Simulation summary

crystal & system & theory & remark & quadrupole coupling C_Q of ⁶⁷Zn [MHz] & field-gradient asymmetry η \\
\hline
amorphous indium gallium zinc oxide with an atomic ratio of In:Ga:Zn = 1:1:2 & Zn atom (neighbours O at 1.97, 1.99 and 2.01 Å; H at 1.70 Å; nearest metal Zn at 2.60 Å; 1.7 Å from the defect) at an O vacancy with one H 4.8 Å away (charge -1; as H on metal; the missing O was bonded to 1 In and 2 Zn; the metals nearest to the vacant site are In at 1.4 Å, Zn at 2.0 Å, Zn at 2.5 Å, Zn at 3.1 Å and Zn at 3.3 Å) & LAK on r²SCAN geometries & such values missed their lab check; a learned potential made the glass; metals trap two of the electrons, and in HSE06 such forms are almost never as stable as charge +1 & -20.9 & 0.59 \\